When Si self-diffusion along the Σ5 (210)[001] symmetric tilt grain boundary in diamond-cubic Si (charge state 0) is calculated with DD-PBE0 (remark: not checked against measurements; a lower path may exist), the migration barrier of the Si vacancy (along [001]) is 1.78 eV, the migration barrier of the Si vacancy (along [1-20]) is 1.99 eV, the migration barrier of the Si self-interstitial (along [001]) is 0.72 eV and the migration barrier of the Si self-interstitial (along [1-20]) is 0.73 eV.